First-principles data

With GGA-PBEsol, we obtain for SnSiO4 (space group C2) (+3% uniaxial strain along [001]) a calculated E_gap of 2.92 eV.
With PBE+SOC, we obtain for a freestanding sheet of MoReS₂Se₂ (+1.5% equibiaxial in-plane strain) a calculated E_gap of 0.00 eV.